DFT results

DFT-r2SCAN predicts that La6YAg5 (Cmmm) has an electrons per atom (filled shells, La 5d) of 2.3, a band centre from the Fermi level (filled shells, La 5d) of -1.46 eV, an electrons per atom (filled shells, La 4f) of 0.1, a band centre from the Fermi level (filled shells, La 4f) of -1.33 eV, an electrons per atom (filled shells, Y 4d) of 1.9 and a band centre from the Fermi level (filled shells, Y 4d) of -1.00 eV.

DFT-r2SCAN predicts that Ag7 Cu2 (C2/m) has an electrons per atom (filled shells, Cu 3d) of 9.8, a band centre from the Fermi level (filled shells, Cu 3d) of -2.58 eV, an electrons per atom (filled shells, Ag 4d) of 9.9 and a band centre from the Fermi level (filled shells, Ag 4d) of -4.84 eV.

r2SCAN+U+rVV10 predicts that Br8 Rb1 Ti2 (P-1) has an electrons per atom (filled shells, Rb 4p) of 6.0, a band centre from the Fermi level (filled shells, Rb 4p) of -11.50 eV, an electrons per atom (filled shells, Ti 3d) of 2.5, a band centre from the Fermi level (filled shells, Ti 3d) of -3.38 eV, an electrons per atom (filled shells, Br 4p) of 5.4 and a band centre from the Fermi level (filled shells, Br 4p) of -3.44 eV.

DFT-r2SCAN predicts that Cu2HgSiSe3S (Cm) has an electrons per atom (filled shells, Cu 3d) of 9.8, a band centre from the valence band top (filled shells, Cu 3d) of -1.77 eV, an electrons per atom (filled shells, Hg 5d) of 10, a band centre from the valence band top (filled shells, Hg 5d) of -7.27 eV, an electrons per atom (filled shells, Si 3p) of 2.2 and an electrons per atom (filled shells, Se 4p) of 4.7.

r2SCAN+U predicts that Mg1 Ni2 O3 (P-3m1) has an electrons per atom (filled shells, Ni 3d) of 8.2, a band centre from the valence band top (filled shells, Ni 3d) of -2.49 eV, an electrons per atom (filled shells, O 2p) of 5.3 and a band centre from the valence band top (filled shells, O 2p) of -2.86 eV.

r2SCAN+U gives SrCaCuO3 (C2/m) an electrons per atom (filled shells, Cu 3d) of 9.3, a band centre from the valence band top (filled shells, Cu 3d) of -4.03 eV, an electrons per atom (filled shells, O 2p) of 5.3 and a band centre from the valence band top (filled shells, O 2p) of -2.27 eV.

r2SCAN+rVV10 predicts that Fe2 Ni1 Te2 (Ibam) has an electrons per atom (filled shells, Ni 3d) of 8.9, a band centre from the Fermi level (filled shells, Ni 3d) of -2.14 eV, an electrons per atom (filled shells, Fe 3d) of 6.7, a band centre from the Fermi level (filled shells, Fe 3d) of -3.24 eV, an electrons per atom (filled shells, Te 5s) of 1.9 and a band centre from the Fermi level (filled shells, Te 5s) of -12.13 eV.

r2SCAN+rVV10 predicts that Bi2 Ni1 Y5 (Pnma) has an electrons per atom (filled shells, Bi 6p) of 3.8 and a band centre from the Fermi level (filled shells, Bi 6p) of -3.07 eV.